Relaxed structures from a DFT study of interstitial Be at the As core of the 30° Shockley partial in BAs (F-43m)

They can include metastable forms and reference structures, such as a clean host or a free molecule. Learned potentials proposed many of the starting structures, and made any amorphous part.

The defect in the dipole's cell (As288B288Be, charge -2), relaxed in r2SCAN:
577
Lattice="18.0959 -16.6167 0.8433 17.1672 16.6167 -0.6945 0 0 13.5337" pbc="T T T"
As 10.555 7.941 -0.275
B 12.529 8.631 -0.174
B 24.265 8.668 -0.201
B 14.595 3.11 -0.076
B 20.452 3.115 -0.052
As 14.538 5.179 -0.125
As 20.405 5.185 -0.095
B 16.491 5.869 -0.099
B 22.343 5.889 -0.136
As 16.469 7.939 -0.107
As 22.324 7.954 -0.14
B 18.422 8.629 -0.098
As 12.543 10.714 -0.15
As 18.426 10.7 -0.07
B 14.518 11.395 -0.084
B 20.376 11.39 -0.084
As 18.52 2.415 -0.03
As 14.563 13.471 -0.013
As 20.402 13.462 -0.024
B 16.535 14.165 0.015
B 10.991 -2.432 0.213
B 22.661 -2.409 0.217
As 24.713 -5.862 0.374
B 9.05 -5.215 0.446
As 9.056 -3.147 0.418
As 26.687 -3.021 0.419
As 7.094 -5.895 0.519
B 26.683 -5.136 0.467
B 5.181 -2.468 0.628
B 28.704 -2.376 0.775
As 5.259 -0.38 0.78
B 3.353 0.336 0.841
As 34.752 -0.357 0.979
B 32.841 0.351 1.022
As 3.542 2.422 1.013
Be 8.62 -0.627 1.142
B 5.544 3.098 1.086
As 28.848 -0.295 1.158
As 5.596 5.175 1.156
B 29.111 3.189 1.298
As 29.139 5.238 1.325
B 7.585 5.835 1.309
B 25.254 5.924 1.446
B 9.566 8.651 1.382
As 9.665 2.3 1.464
As 27.179 2.527 1.487
B 11.606 3.081 1.537
As 11.571 5.159 1.477
As 23.325 5.202 1.541
B 13.533 5.863 1.546
As 13.518 7.939 1.534
As 25.243 7.974 1.455
As 15.587 2.409 1.645
As 21.441 2.424 1.64
B 17.528 3.104 1.649
B 23.363 3.134 1.581
As 17.475 5.174 1.604
B 19.42 5.867 1.597
As 19.396 7.934 1.59
B 15.482 8.628 1.581
B 21.34 8.627 1.565
As 15.49 10.703 1.61
As 21.333 10.689 1.592
B 17.451 11.392 1.632
As 19.613 -0.349 1.75
As 25.399 -0.294 1.75
B 10.081 0.292 1.672
B 15.709 0.337 1.748
B 21.541 0.35 1.721
As 17.485 13.466 1.697
B 19.438 14.162 1.696
B 17.742 -13.476 1.849
As 13.788 -0.359 1.763
As 15.784 -14.174 1.858
As 17.796 -11.404 1.908
B 19.76 -10.716 1.925
As 19.781 -8.642 1.947
B 15.87 -7.944 1.942
As 15.858 -5.877 1.926
B 17.805 -5.186 1.915
As 11.929 -3.131 1.923
As 17.763 -3.115 1.86
B 13.859 -2.431 1.864
B 19.707 -2.422 1.86
B 13.915 -10.695 1.959
As 13.923 -8.633 1.974
B 21.747 -7.955 1.988
As 21.742 -5.876 1.968
B 11.959 -5.2 1.98
B 23.704 -5.178 2.03
As 23.671 -3.097 1.959
B 25.621 -2.359 2.018
As 25.697 -8.678 2.132
B 10.03 -7.969 2.076
As 10.025 -5.92 2.089
As 27.677 -5.863 2.203
B 6.103 -5.237 2.237
B 7.975 -2.469 2.238
B 27.165 0.573 2.173
As 6.09 -3.183 2.294
B 29.661 -5.198 2.374
As 29.701 -3.117 2.451
B 31.701 -2.443 2.53
As 2.35 -0.359 2.52
B 0.437 0.345 2.554
B 6.056 0.31 2.565
As 31.892 -0.357 2.701
B 30.019 0.349 2.779
As 6.49 2.361 2.793
As 30.076 2.454 2.93
As 7.778 -0.555 3.021
As 8.574 5.09 3.038
B 28.17 5.929 3.037
B 8.571 2.958 3.065
B 26.208 3.293 3.139
As 26.209 5.298 3.134
B 10.551 5.831 3.134
As 10.55 7.934 3.108
B 22.345 5.879 3.246
As 22.322 7.941 3.241
B 12.524 8.628 3.211
B 24.266 8.634 3.179
As 12.538 10.715 3.237
As 12.624 2.384 3.276
As 24.328 2.462 3.276
B 14.576 3.094 3.311
B 20.456 3.109 3.33
As 14.527 5.168 3.258
As 20.407 5.179 3.287
B 16.482 5.861 3.285
As 16.462 7.932 3.277
B 18.415 8.623 3.286
As 18.416 10.692 3.314
B 14.513 11.395 3.305
B 20.362 11.382 3.302
B 12.778 0.313 3.447
B 18.629 0.341 3.435
B 24.364 0.37 3.387
As 18.523 2.413 3.352
As 14.553 13.472 3.379
As 20.372 13.451 3.37
B 16.524 14.165 3.409
As 18.689 -14.181 3.53
B 16.775 -2.425 3.539
As 10.855 -0.392 3.472
As 16.699 -0.353 3.45
As 22.483 -0.337 3.452
B 14.843 -13.464 3.577
B 20.666 -13.484 3.555
As 14.879 -11.396 3.63
As 20.73 -11.411 3.617
B 16.83 -10.708 3.61
As 16.845 -8.638 3.63
B 18.8 -7.949 3.634
As 18.79 -5.878 3.617
B 14.879 -5.189 3.617
B 20.744 -5.189 3.639
As 14.839 -3.121 3.562
As 20.702 -3.116 3.579
B 10.934 -2.465 3.618
B 22.647 -2.409 3.604
B 22.709 -10.732 3.678
As 11.008 -8.643 3.746
As 22.734 -8.649 3.696
B 12.95 -7.946 3.677
As 12.938 -5.884 3.663
B 24.709 -7.963 3.789
As 24.715 -5.864 3.756
B 9.047 -5.269 3.803
B 26.689 -5.144 3.847
As 9.03 -3.23 3.806
As 26.701 -3.036 3.795
As 7.09 -5.928 3.893
B 5.132 -2.464 4.022
B 27.226 0.568 3.997
B 28.731 -2.394 4.136
As 5.099 -0.371 4.2
B 3.241 0.354 4.272
As 34.726 -0.357 4.395
As 28.979 -0.319 4.418
B 32.81 0.349 4.438
As 3.515 2.429 4.407
B 5.529 3.107 4.47
As 5.587 5.18 4.542
B 29.131 3.196 4.648
As 27.212 2.518 4.718
As 29.146 5.241 4.698
B 7.583 5.828 4.686
B 9.564 8.65 4.766
As 9.626 2.327 4.861
B 11.598 3.065 4.925
As 11.559 5.147 4.863
As 23.322 5.2 4.934
B 13.526 5.852 4.93
B 25.252 5.922 4.859
As 13.513 7.932 4.917
As 25.242 7.968 4.86
B 21.341 8.622 4.945
As 25.526 -0.28 5.008
As 15.585 2.406 5.025
As 21.436 2.423 5.032
B 17.527 3.102 5.03
B 23.358 3.133 4.972
As 17.474 5.172 4.985
B 19.419 5.865 4.979
As 19.396 7.932 4.972
B 15.478 8.621 4.964
As 15.488 10.696 4.994
As 21.334 10.684 4.971
B 17.447 11.387 5.017
As 13.784 -0.367 5.142
B 15.706 0.335 5.125
B 21.523 0.349 5.13
As 17.478 13.461 5.085
B 19.424 14.161 5.085
B 17.735 -13.477 5.241
As 17.761 -3.117 5.246
B 13.853 -2.438 5.247
B 19.703 -2.423 5.247
As 19.603 -0.35 5.152
B 9.851 0.282 5.196
As 15.775 -14.175 5.251
As 17.793 -11.405 5.294
B 13.919 -10.693 5.338
B 19.757 -10.715 5.311
As 19.781 -8.64 5.331
B 15.871 -7.944 5.326
As 15.858 -5.878 5.311
B 17.804 -5.187 5.299
As 11.922 -3.146 5.305
As 23.685 -3.086 5.337
As 13.925 -8.633 5.357
B 21.748 -7.953 5.372
As 21.745 -5.873 5.351
B 11.956 -5.212 5.364
B 23.711 -5.172 5.41
B 25.647 -2.347 5.381
As 25.696 -8.682 5.512
B 10.032 -7.985 5.461
As 10.027 -5.944 5.463
B 8.053 -2.597 5.542
As 27.672 -5.862 5.589
B 6.108 -5.25 5.61
As 6.104 -3.199 5.656
As 8.018 -0.57 5.706
B 29.653 -5.193 5.764
As 29.686 -3.106 5.847
B 31.68 -2.436 5.924
As 2.316 -0.361 5.927
B 6.184 0.322 5.859
B 0.426 0.349 5.96
As 31.79 -0.343 6.119
B 29.845 0.384 6.202
As 6.517 2.382 6.165
As 30.025 2.467 6.322
As 8.573 5.117 6.429
B 28.178 5.91 6.422
B 8.572 3.008 6.462
B 26.27 3.122 6.512
As 26.244 5.205 6.511
B 10.553 5.838 6.52
As 10.552 7.937 6.491
As 14.53 5.17 6.642
B 22.34 5.881 6.63
As 22.321 7.943 6.624
B 12.526 8.627 6.593
B 24.26 8.648 6.561
As 12.54 10.712 6.618
B 24.518 0.382 6.735
As 12.634 2.39 6.662
As 18.518 2.412 6.736
As 24.351 2.443 6.652
B 14.584 3.098 6.694
B 20.45 3.112 6.714
As 20.403 5.18 6.671
B 16.485 5.862 6.669
As 16.465 7.934 6.66
B 18.419 8.625 6.669
As 18.422 10.696 6.697
B 14.515 11.393 6.685
B 20.373 11.386 6.682
As 20.395 13.458 6.742
As 16.684 -0.354 6.835
As 22.569 -0.338 6.811
B 12.81 0.321 6.818
B 18.61 0.34 6.82
As 14.556 13.469 6.759
B 16.524 14.164 6.791
As 18.688 -14.178 6.921
B 20.663 -13.476 6.947
As 14.833 -3.125 6.947
B 16.77 -2.427 6.922
As 10.906 -0.392 6.882
B 14.818 -13.471 6.967
As 14.87 -11.399 7.016
As 20.728 -11.406 7.006
B 16.825 -10.71 6.996
As 16.844 -8.639 7.014
B 18.8 -7.95 7.018
As 12.934 -5.891 7.049
As 18.792 -5.877 7
B 14.875 -5.193 7.002
B 20.749 -5.186 7.022
As 20.711 -3.112 6.96
B 10.946 -2.474 7.004
B 22.662 -2.41 6.983
B 22.708 -10.729 7.065
As 11.005 -8.654 7.134
As 22.733 -8.647 7.082
B 12.948 -7.954 7.063
As 24.712 -5.863 7.139
B 24.709 -7.964 7.171
B 9.057 -5.295 7.174
B 26.682 -5.137 7.233
As 9.049 -3.27 7.172
As 26.686 -3.022 7.185
As 7.091 -5.925 7.273
B 5.173 -2.471 7.391
B 28.702 -2.376 7.542
As 5.223 -0.372 7.54
B 3.323 0.345 7.614
As 34.726 -0.357 7.768
B 32.824 0.352 7.805
As 3.537 2.429 7.784
As 28.846 -0.295 7.927
B 5.551 3.1 7.857
As 5.594 5.179 7.924
B 29.111 3.189 8.069
As 29.138 5.239 8.097
B 7.584 5.842 8.076
B 9.567 8.653 8.149
As 9.653 2.347 8.244
As 11.567 5.159 8.248
B 25.254 5.921 8.213
As 25.243 7.97 8.222
As 27.178 2.527 8.257
B 11.614 3.081 8.31
B 23.364 3.133 8.347
As 23.326 5.2 8.308
B 13.532 5.86 8.314
As 13.517 7.939 8.301
B 15.482 8.627 8.348
B 21.345 8.628 8.329
As 15.587 2.409 8.411
As 21.442 2.423 8.406
B 17.529 3.104 8.414
As 17.476 5.175 8.37
B 19.422 5.868 8.363
As 19.4 7.936 8.356
As 15.491 10.703 8.377
As 21.344 10.691 8.352
B 17.454 11.393 8.399
As 8.074 -0.559 8.471
As 13.776 -0.362 8.535
As 19.621 -0.35 8.511
As 25.399 -0.294 8.517
B 9.906 0.295 8.543
B 15.703 0.337 8.512
B 21.546 0.35 8.485
As 17.491 13.467 8.465
B 19.449 14.163 8.462
As 15.778 -14.173 8.631
B 17.736 -13.473 8.624
As 17.767 -3.117 8.625
B 13.854 -2.435 8.632
B 19.71 -2.423 8.625
As 17.793 -11.402 8.679
B 13.914 -10.696 8.728
B 19.757 -10.713 8.697
As 13.923 -8.635 8.743
As 19.78 -8.64 8.716
B 15.871 -7.946 8.71
As 15.859 -5.879 8.693
As 21.742 -5.876 8.736
B 11.956 -5.21 8.748
B 17.806 -5.188 8.681
As 11.925 -3.143 8.696
As 23.671 -3.097 8.726
B 10.03 -7.975 8.847
B 21.746 -7.953 8.757
B 23.704 -5.178 8.796
B 25.621 -2.359 8.785
As 25.696 -8.674 8.898
As 10.023 -5.93 8.854
B 8.076 -2.554 8.855
B 27.163 0.574 8.943
As 27.676 -5.862 8.97
B 6.121 -5.242 8.992
As 6.134 -3.189 9.033
B 29.66 -5.198 9.142
As 29.698 -3.116 9.22
B 6.345 0.304 9.212
B 31.697 -2.443 9.301
As 2.37 -0.36 9.291
B 0.448 0.346 9.331
As 31.882 -0.356 9.477
As 6.558 2.373 9.543
B 30.012 0.35 9.553
As 30.074 2.454 9.701
B 8.59 3.018 9.845
As 8.583 5.126 9.812
B 28.168 5.936 9.811
B 26.207 3.295 9.908
As 26.208 5.301 9.904
B 10.559 5.846 9.905
As 10.555 7.944 9.876
B 24.271 8.641 9.945
As 12.636 2.396 10.049
As 24.328 2.463 10.044
As 14.532 5.174 10.026
B 22.348 5.883 10.013
As 16.468 7.938 10.043
As 22.327 7.946 10.008
B 12.528 8.634 9.978
As 12.541 10.719 10.004
As 18.528 2.415 10.117
B 14.587 3.101 10.078
B 20.46 3.112 10.095
As 20.41 5.182 10.054
B 16.488 5.866 10.052
B 18.423 8.629 10.052
As 18.43 10.701 10.079
B 14.516 11.397 10.072
B 20.383 11.392 10.064
As 14.558 13.473 10.146
As 20.417 13.464 10.122
As 16.719 -0.351 10.203
As 22.484 -0.337 10.218
B 12.782 0.326 10.206
B 18.642 0.343 10.191
B 24.364 0.371 10.154
B 16.531 14.166 10.175
As 18.694 -14.179 10.3
B 14.84 -13.463 10.348
B 20.674 -13.483 10.327
As 14.848 -3.122 10.324
As 20.703 -3.115 10.346
B 16.783 -2.424 10.3
As 10.853 -0.384 10.262
As 14.878 -11.395 10.4
As 20.732 -11.41 10.387
B 16.829 -10.706 10.38
B 22.712 -10.732 10.448
As 16.845 -8.637 10.399
B 12.95 -7.945 10.446
B 18.8 -7.948 10.402
As 12.938 -5.885 10.431
As 18.791 -5.877 10.385
B 14.88 -5.189 10.382
B 20.745 -5.188 10.406
B 10.943 -2.455 10.385
B 22.648 -2.409 10.37
As 11.004 -8.632 10.522
As 22.735 -8.648 10.465
As 24.714 -5.863 10.523
As 9.025 -3.174 10.545
B 24.71 -7.961 10.557
B 9.043 -5.23 10.558
B 26.688 -5.143 10.614
As 26.7 -3.035 10.563
As 7.098 -5.919 10.659
B 5.204 -2.466 10.773
B 27.222 0.569 10.767
B 28.729 -2.394 10.904
As 5.328 -0.379 10.902
B 3.398 0.337 10.971
As 34.737 -0.356 11.162
As 28.973 -0.319 11.188
B 32.816 0.35 11.207
As 3.557 2.422 11.159
B 5.565 3.093 11.233
As 5.602 5.175 11.304
B 29.129 3.198 11.416
As 27.21 2.519 11.486
As 29.144 5.243 11.467
B 7.589 5.841 11.461
B 9.567 8.656 11.535
As 9.646 2.349 11.627
As 11.569 5.161 11.632
B 25.253 5.932 11.628
As 25.242 7.983 11.63
B 11.614 3.083 11.694
B 23.359 3.138 11.739
As 23.324 5.206 11.702
B 13.534 5.862 11.697
B 19.424 5.871 11.745
As 13.519 7.939 11.684
As 19.401 7.938 11.739
B 15.484 8.627 11.73
B 21.347 8.631 11.712
As 21.346 10.694 11.739
As 25.523 -0.279 11.777
As 15.598 2.413 11.789
As 21.438 2.425 11.799
B 17.536 3.108 11.795
As 17.48 5.178 11.752
As 15.495 10.702 11.759
B 17.458 11.392 11.781
As 17.499 13.465 11.844
B 19.457 14.162 11.839
As 13.836 -0.357 11.879
As 19.605 -0.348 11.917
B 9.877 0.301 11.925
B 15.743 0.34 11.866
B 21.524 0.351 11.896
As 15.778 -14.174 12.018
B 17.739 -13.476 12.008
As 17.764 -3.115 12.011
B 13.873 -2.429 12.002
B 19.705 -2.422 12.013
As 17.795 -11.404 12.062
B 13.918 -10.691 12.107
B 19.76 -10.715 12.079
As 13.924 -8.631 12.125
As 19.782 -8.64 12.099
B 21.749 -7.952 12.14
B 15.871 -7.943 12.093
As 15.859 -5.876 12.077
As 21.745 -5.872 12.118
B 11.961 -5.198 12.127
B 17.805 -5.185 12.066
As 11.944 -3.134 12.065
As 23.684 -3.085 12.104
B 25.645 -2.346 12.148
B 10.024 -7.948 12.235
As 10.016 -5.886 12.24
B 23.711 -5.171 12.178
As 25.698 -8.673 12.282
B 8.064 -2.543 12.275
As 27.674 -5.859 12.356
B 6.121 -5.237 12.379
As 6.133 -3.188 12.429
B 29.655 -5.191 12.53
As 29.688 -3.105 12.613
As 8.107 -0.533 12.593
B 6.272 0.323 12.633
B 31.682 -2.435 12.689
As 2.402 -0.361 12.653
B 0.485 0.345 12.697
As 31.793 -0.343 12.883
As 6.543 2.381 12.938
B 29.846 0.384 12.968
As 30.026 2.467 13.087
B 8.588 3.009 13.237
As 8.582 5.118 13.198
B 28.176 5.918 13.186
B 26.268 3.125 13.279
As 26.243 5.209 13.278
B 10.557 5.845 13.288
As 12.655 2.401 13.425
As 24.35 2.445 13.419
B 12.907 0.338 13.535
B 24.515 0.383 13.503
As 11.034 -0.352 13.585
As 16.69 -0.352 13.598
As 22.565 -0.337 13.58
B 18.613 0.342 13.586
As 18.706 -14.18 13.678
B 14.82 -13.47 13.732
B 20.681 -13.487 13.703
As 14.839 -3.119 13.711
As 20.709 -3.11 13.728
B 16.774 -2.424 13.688
As 14.871 -11.398 13.782
As 20.737 -11.413 13.767
B 16.826 -10.71 13.762
B 22.715 -10.735 13.828
As 16.844 -8.638 13.781
As 22.736 -8.65 13.847
B 12.947 -7.947 13.828
B 18.8 -7.948 13.784
As 12.935 -5.883 13.814
As 18.792 -5.876 13.767
B 14.877 -5.188 13.766
B 20.748 -5.185 13.789
As 11.002 -8.642 13.898
B 24.71 -7.962 13.941
